Simulation summary

At the PBEsol level, SnPd2Lu2 [P4/mbm] shows a formation energy from the elements of -0.92 eV/atom.